Crystal & Symmetry & System & Functional & Result \\
\hline
Cu2Au & Immm & on the lattice of Pd2Au & r2SCAN & electron-phonon coupling strength λ 0.348; electronic mean free path ℓ at 300 K 14.72 nm \\
NaSrBa2 & No. 216 & on the lattice of Ba2SrCa & LAK & DOS near EF (about ±0.2 eV) 1.446 states/eV per atom \\